Calculations on an N atom (in C4H13HfN2O; bonded to 2 C and Hf; one of 2 alike) of the adsorbed product of the step O-Hf(NMe2)3* + H2O → O-Hf(NMe2)2(OH)* + HNMe2 (earlier: Hf(NMe2)4 binds at O-H and loses NMe2 as HNMe2) on hydroxylated m-ZrO2(001) at a bridging OH coverage of 7.5 nm⁻² (coverage 0.93 per nm²) with r2SCAN+rVV10 (remark: the product may have lower forms) yield a shortest N–C bond length of 1.44 angstrom, a longest N–C bond length of 1.45 angstrom, a N-Hf bond distance of 2.06 angstrom and a height above the topmost non-hydrogen atom of the adsorbate-free surface of 2.6 angstrom.